Computed values

Within GGA-PBEsol, substitutional S on the Ni sublattice at the Σ9 (221)/[11̄0] STGB in CsCl-type NiAl (one solute atom per 0.74 nm²) (remark: not checked against measurements) is found to have a lowest segregation energy, referenced to a substitutional site in bulk NiAl (negative values favour segregation) of -1.06 eV.